1. Ti-Rh-Be compound TiRh2Be (Fm-3m, #225): r²SCAN net magnetic moment 0.00 μB/atom